SiH3CH3* dissociation into CH3* + SiH3* on the silicon-terminated (210) surface of TiSi (b < c < a setting)
functional: optB88-vdW//rev-vdW-DF2
remark: not checked against measurements
reaction energy (each species adsorbed separately): 0.44 eV

interstitial H near the Si(110)/SiO2 interface, Δz = 0.2 Å into Si from interface 1, 1 Si bonded in the +1 state, 1 Si in the -1 state
functional: HISS
remark: one site in one model; its depth differs with its charge; the same calculation in HSE06 missed its lab check
effective correlation energy U (charge 0): -0.68 eV